We ran LAK on r2SCAN geometries on an O atom (bonded to 2 In and 1 Zn; 2.66 Å from the defect) at interstitial H (charge -1; as H on metal; nearest metals Zn at 1.6 Å, Zn at 1.7 Å, Ga at 2.7 Å, In at 2.9 Å and In at 3.3 Å) in InGaZnO4 (amorphous, quench rate = 3 K/ps) (remark: such values missed their lab check; a learned potential made the glass; usually not the lowest form at this charge) and found that its ¹⁷O quadrupole coupling constant (C_Q) is 4.39 MHz.
When an ordered monolayer of the carboxylic acid C13H26O2 (R-COOH → RCOO* + ½ H2, R = dodecyl) on bare Ru(0001) (4.54 molecules per nm², 2 per cell) is calculated with rev-vdW-DF2, the count of tail torsion angles in the gauche state is 0 per cell, the average number of bonds anchoring the adsorbate to the surface is 2 per molecule and the average distance from the adsorbate's O to the surface Ru atoms it is bonded to is 2.10 Å.